DFT results

compound & system & theory & remark & result \\
\hline
CH$_3$CHI adsorbed on the (111) face of iridium already covered with 1.9 cyclopentadienyl ligands per square nanometer & 1.61 nm² cell & rev-vdW-DF2 & the layer has a lower arrangement that the search missed & minimum adsorbate–surface C–Ir distance 2.04 Å; minimum adsorbate–surface I–Ir distance 2.73 Å; d(C–H) in the adsorbate 1.10 Å; internal C-C bond length of the adsorbate 1.51 Å; d(C–I) in the adsorbate 2.31 Å \\
an extra Ru atom in amorphous GeO2 & charge 0, mean over cells' lowest sites & r2SCAN & a learned potential made the glass & Bader charge on the Ru atom 0.90 e; total magnetisation 2 Bohr magnetons \\